According to N12, the (100) surface of MgY4In3 (I4/mmm) (5.2 Å film) has a work function φ of 3.27 eV. At the rVV10 level, Ba₂SI₂ (#12) (remark: doubtful) shows an average electron effective mass of 0.78 m_e. According to r2SCAN, the point defect Cu_Co (8-fold site) in FeCo₃Al₂ (#123) (1 of 12 replaced) has a maximum local spin moment of 2.976 Bohr magnetons. According to HSE06, Ti₄CoBi₂ (#140) (remark: doubtful: it includes the strain energy of another functional's geometry) has a ΔEf of -0.27 eV/atom. At the r2SCAN level, Au substituting for Pt (next to 8 Ni and 4 Pt) in Pt3Ni5 (Cmmm) (1 in 12) shows a unit-cell parameter a of 7.227 Å, a b of 7.481 Å, a unit-cell edge length c of 3.733 Å, a doped-site bond distance d_avg, averaged over the 12 nearest neighbours of 2.665 Å and a volume change per atom of 0.527 %. According to r²SCAN+SOC, the point defect As_Ir in A15 V₃Ir (1 of 8 replaced) has a DOS near EF (about ±0.4 eV) of 0.760 states/eV per atom. At the r²SCAN+SOC level, the (0001) surface of Rh2In3 (P-3m1) (21.9 Å film) shows a theoretical VBM–CBM gap of 0.00 eV. According to PBEsol, the neutral point defect Co_Si (site 2 of 3) in Ca₂CoPt₃Si₄ (#115) (cell size N_atoms = 30) has a DOS near EF (about ±0.4 eV) of 0.570 states/eV per atom, an electron spin polarization in an energy window around EF of -4.28 % and a maximum local spin moment of 1.323 Bohr magnetons. According to r2SCAN, ordered Zr₁.₅Ti₁.₅V₂Si₃ (#38) has a DOS near EF (about ±0.4 eV) of 0.610 states/eV per atom. According to MS-PBEl, the (10-11) surface of CaMg3 (P63/mmc) (3.9 Å film) (remark: doubtful: it includes the strain energy of another functional's geometry) has a surface energy per unit area of 0.64 J m⁻². At the PBEsol+SOC level, the praseodymium arsenate (001) surface (#88) (d_slab = 11.5 Å) shows a surface energy per unit area of 0.73 J m⁻². According to LDA, the neutral point defect v_S (site 5 of 5) in Hf₂Zr₂TaS₁₀ (#164) (vs. pure elements, 45 atoms/cell) (remark: doubtful: it includes the strain energy of another functional's geometry) has an E_f of 3.98 eV. According to r²SCAN+D3(BJ)-ATM, the neutral point defect Y_Pd (site 3 of 4) in YNb₂Pd₉ (#139) (vs. pure elements, 24 atoms/cell) has an E_f of 1.20 eV. According to PET-OMat-S (machine-learned potential), a neutral Mg vacancy (site 1 of 4) in Ba3SrMg8 (P3m1) (36-atom cell, from the pure elements) has an E_f of 0.63 eV. According to r²SCAN+SOC, Sr₃Rh₂Zn (#167) has a DOS near EF (about ±0.4 eV) of 0.437 states/eV per atom. According to HSE06, MnCr₃Al₄B₄ (#8) has a ΔEf of 0.03 eV/atom.